Simulation summary

CoNi2O6Te (space group #146), at T = 300 K by r2SCAN+U → frequency at which the normalised accumulated lattice thermal conductivity for 100 nm crystallites reaches 50% 94 cm⁻¹, frequency at which the normalised accumulated lattice thermal conductivity for 100 nm crystallites reaches 90% 181 cm⁻¹
AlO6SbZr (space group #102), n-type carriers by HSE06+SOC → highest power factor normalised by the relaxation time at room temperature 4.7 ×10¹⁰ W/(m K² s), highest power factor normalised by the relaxation time at 600 K 15 ×10¹⁰ W/(m K² s), highest power factor normalised by the relaxation time at 900 K 29 ×10¹⁰ W/(m K² s)
GaO6PdTe (space group #15), at T = 600 K by r2SCAN meta-GGA → median heat-carrier MFP 23 nm, median phonon group velocity (heat-carrying modes) 3.2 km s⁻¹, median phonon scattering time for heat-carrying modes 6.6 ps
Al2B2BaO7 (space group #155), n-type carriers by HSE06+SOC → highest power factor normalised by the relaxation time at room temperature 3.1 ×10¹⁰ W/(m K² s), highest power factor normalised by the relaxation time at 600 K 8.5 ×10¹⁰ W/(m K² s), highest power factor normalised by the relaxation time at 900 K 15 ×10¹⁰ W/(m K² s)
Ba3Hf2O7 (space group #139), n-type carriers by r2SCAN+SOC → thermopower S with 1e+18 carriers/cm³ at 600 K -648 uV/K, thermopower S with 1e+19 carriers/cm³ at 600 K -451 uV/K, thermopower S with 1e+20 carriers/cm³ at 600 K -264 uV/K, thermopower S with 1e+21 carriers/cm³ at 600 K -102 uV/K
GaN5Sr6 (space group #193) by HSE06+SOC → Seebeck coefficient S of the undoped material at 900 K -636 uV/K
Hf4C3 (space group R-3m) by r2SCAN meta-GGA → theoretical band gap including spin-orbit coupling 0.00 eV
AuGe4Rb3 (space group #59) by r2SCAN meta-GGA → RMS atomic displacement (Ge, a axis, 298 K) 0.163 angstrom, RMS atomic displacement (Ge, b axis, 298 K) 0.158 angstrom, Ge c-axis RMS displacement at 298 K 0.119 angstrom
ordered Na1.5Li0.5PbO3 (space group #12), at T = 300 K by r2SCAN meta-GGA → 3rd-order/2nd-order force ratio in percent for thermal displacements with classical statistics 19, four-phonon share of heat-carrying phonon scattering in per cent 13, coherence contribution to lattice thermal conductivity in percent 16
PtSnS4 (space group P2/m) by r2SCAN+SOC (remark: The undoped crystal's own electrons and holes change the coefficient by 10 μV/K or more up to 10¹⁸ per cm³ at 900 K, and the second set's often at heavier doping and lower temperature too. Those values hang on the gap, and on giving electrons and holes the same relaxation time. r2SCAN usually makes a gap too narrow. HSE06 gives these bands a gap of 1.82 eV) → Seebeck coefficient S of the undoped material at 600 K -228 uV/K, Seebeck coefficient S of the undoped material at 900 K -160 uV/K
gamma-Ca2GeO4, Ge 3d5/2 level by HSE06 hybrid DFT → BE relative to the VBM 27.85 eV
B2MgO6Si (space group #148) by r2SCAN meta-GGA → rms atomic displacement of magnesium per Cartesian direction at 298 K 0.069 angstrom, rms atomic displacement of silicon per Cartesian direction at 298 K 0.052 angstrom, rms atomic displacement of boron per Cartesian direction at 298 K 0.060 angstrom, rms atomic displacement of oxygen per Cartesian direction at 298 K 0.062 angstrom